DFT results

reduced-density amorphous InGaZnO4 (ρ = 4.75 g cm⁻³), O atom (bonded to 2 In and 1 Ga at 1.88 to 2.12 Å), no defects, quench #4 by r²SCAN (remark: such values missed their lab check; a learned potential made the glass) -> oxygen-17 quadrupolar coupling C_Q 4.94 MHz, quadrupolar asymmetry parameter ηQ 0.42